Computed values

With DD-RSH-CAM, we obtain for substitutional H on the O site in alpha-SnO a shortest H–Sn bond length, q = +1 of 2.22 angstrom and a Δr(H) from the lattice site, q = +1 of 0.08 angstrom. With optB88-vdW//rev-vdW-DF2, we obtain for Ir(CH2CHCH2)3 on Al/Ir-terminated IrAl(110) with 2.8 preadsorbed CH2CHCH2 per nm² (in-plane cell area 1.79 nm²) (remark: the same calculation in rev-vdW-DF2 missed its lab check on clean surfaces; it binds differently on the clean surface) a shift in adsorption energy vs. the clean surface (positive if weaker) of -0.07 eV.